Simulation summary

DFT-LDA gives tetragonal Hf₂MnRh (P4/mmm, no. 123) a density of states within about 0.2 eV of the Fermi energy of 0.326 states/eV per atom and a mean carrier speed at the Fermi energy of 3.792 10⁵ m/s.
LDA (VWN) predicts that monoclinic Cd₃HgSb₄As₂P₂ (Cm, no. 8) has a density of states within about 0.4 eV of the Fermi energy of 0.388 states/eV per atom.